DFT results

Task: estimate the a mean-field microkinetic model on rev-vdW-DF2 (worse than guessing on published processes) result for thermal ALD of Ir on Ir(111) using CpIr(1,3-butadiene) and HCOOH (doses: 10 Pa for 2 s then 100 Pa for 10 s, with 5 s purges) (remark: this model missed its lab check; the model has no sink for the precursor's carbon, so any that stays limits growth; no growth of Ir, with solid C favoured; that may be false, as this functional puts deposition too far uphill; not yet steady).
Answer: net growth per cycle of iridium at a deposition temperature of 400 °C 0.011 atoms/nm²